Calculated properties

Within r2SCAN+rVV10, magnesium indium fluoride (Mg$_{3}$In$_{2}$F$_{8}$) (C2/m, #12) is found to have an average self-force constant of Mg of 211 N/m, an average self-force constant of In of 56 N/m and an average self-force constant of F of 109 N/m.
Within r2SCAN, A-type Pr2O3 (P-3m1) is found to have an average self-force constant of Pr of 224 N/m and an average self-force constant of O of 140 N/m.
Within r2SCAN, C2 N2 O2 Sr1 (R3c, #161) is found to have an average self-force constant of Sr of 104 N/m, an average self-force constant of C of 852 N/m, an average self-force constant of O of 374 N/m and an average self-force constant of N of 605 N/m.
Within r2SCAN+rVV10, Sb2Se2S (R-3m) is found to have an average self-force constant of Sb of 80 N/m, an average self-force constant of Se of 75 N/m and an average self-force constant of S of 57 N/m.